Calculated properties

Within dielectric-dependent PBE0, the amorphous Hf₀.₇Ga₀.₃O₁.₁₃N₀.₄₈–GaN interface (remark: a learned potential made the glass) is found to have a computed insulator gap of 4.529 eV.

amorphous Be1O0.61N0.26 on monolayer WSe2 was studied in dielectric-dependent PBE0 (remark: a learned potential made the glass; this method failed its lab check), where its computed insulator gap equals 6.585 eV.

the amorphous Al₀.₉Zr₀.₁O₁.₃₃N₀.₁₅–SiGe interface was studied in dielectric-dependent PBE0 (remark: a learned potential made the glass; this method failed its lab check), where its computed insulator gap equals 6.533 eV.

amorphous Zr0.8Ca0.2O1.8 on GaN was studied in dielectric-dependent PBE0 (remark: a learned potential made the glass), where its computed insulator gap equals 5.817 eV.

Within dielectric-dependent PBE0, the amorphous Ta₀.₆Hf₀.₄O₂.₃–1L WS₂ interface (remark: a learned potential made the glass; this method failed its lab check) is found to have a computed insulator gap of 5.632 eV.

the amorphous Sc₀.₇Sr₀.₃O₁.₃₅–GaN interface was studied in dielectric-dependent PBE0 (remark: a learned potential made the glass), where its computed insulator gap equals 5.523 eV.

the amorphous ScTaO₄–4H-SiC interface was studied in dielectric-dependent PBE0 (remark: a learned potential made the glass), where its computed insulator gap equals 5.743 eV.

Within dielectric-dependent PBE0, the amorphous Si₀.₇Sc₀.₃O₁.₈₅–GaN interface (remark: a learned potential made the glass) is found to have a computed insulator gap of 8.254 eV.

Within dielectric-dependent PBE0, the amorphous Hf₀.₈La₀.₂O₁.₉–Si₃Ge interface (remark: a learned potential made the glass; this method failed its lab check) is found to have a computed insulator gap of 6.225 eV.

Within dielectric-dependent PBE0, the amorphous P₀.₈Al₀.₂O₂.₃–GaN interface (remark: a learned potential made the glass) is found to have a computed insulator gap of 9.455 eV.

Within dielectric-dependent PBE0, amorphous Hf0.7Si0.3O2 on 4H-SiC (remark: a learned potential made the glass) is found to have a computed insulator gap of 6.901 eV.

amorphous B1O0.91N0.39 on InGaAs2 was studied in dielectric-dependent PBE0 (remark: a learned potential made the glass; this method failed its lab check), where its computed insulator gap equals 8.107 eV.

Within dielectric-dependent PBE0, the amorphous HfₓSi₁₋ₓO₂ (x = 0.6)–1L WSe₂ interface (remark: a learned potential made the glass; this method failed its lab check) is found to have a computed insulator gap of 7.370 eV.

the amorphous Sc₀.₈Er₀.₂O₁.₅–Si interface was studied in dielectric-dependent PBE0 (remark: a learned potential made the glass; this method failed its lab check; 4f levels left out), where its computed insulator gap equals 5.958 eV.

Within dielectric-dependent PBE0, the amorphous Sm₀.₉Ga₀.₁O₁.₅–GaN interface (remark: a learned potential made the glass; 4f levels left out) is found to have a computed insulator gap of 5.302 eV.

amorphous Ta0.6Hf0.4O2.3 on monolayer MoS2 was studied in dielectric-dependent PBE0 (remark: a learned potential made the glass; this method failed its lab check), where its computed insulator gap equals 5.632 eV.